Simulation summary

| crystal | symmetry | method | remark | ΔHf [eV/atom] |
|---|---|---|---|---|
| NiPdRb2H6 | P-3m1 | TPSS | doubtful: it includes the strain energy of another functional's geometry | -0.13 |